Simulation summary

Crystal, Symmetry, Case, Functional, Remark, Result
chalcopyrite SnZnSb2, -, "substitutional Re impurity at the Zn site (ReZn), substituted fraction x = 1/8", vdW-DF-cx, -, theoretical gap between filled and empty levels 0.000 eV
SnPbS2, R-3m, -, optPBE-vdW, -, theoretical gap between filled and empty levels 0.123 eV
Al3Ga4N5P2, Cm, "neutral Ga vacancy (VGa) (site 2 of 4), 28-atom simulation cell", HSE06, "doubtful: the moment doesn't fit the electron count, so bands are partly filled on this k-mesh", theoretical gap between filled and empty levels 0.000 eV; net spin moment of the cell 2 μB; largest spin moment on one atom 0.549 μB
NaAg2AlF6, R-3, "neutral H interstitial, 30-atom cell", DD-r2SCANH, -, theoretical gap between filled and empty levels 4.103 eV; net spin moment of the cell 1 μB; largest spin moment on one atom 0.212 μB
RuLa2LiO6, C2/m, -, optB88-vdW, not the ground state, theoretical gap between filled and empty levels 0.144 eV
Ga5In3Sb8, P-4m2, "neutral In vacancy (VIn) (site 1 of 2), 32-atom simulation cell", r²SCAN, -, theoretical gap between filled and empty levels 0.000 eV
Tl3TeO3F3, R3, "substitutional Zn impurity at the Tl site (ZnTl) (next to 3 F and 3 O), substituted fraction x = 1/9", DD-r2SCANH, -, theoretical gap between filled and empty levels 2.164 eV; net spin moment of the cell 1 μB; largest spin moment on one atom 0.293 μB
In4Ga2PAs5, Pmm2, "neutral As vacancy (site 4 of 5), 24-atom cell", PBEsol, -, theoretical gap between filled and empty levels 0.000 eV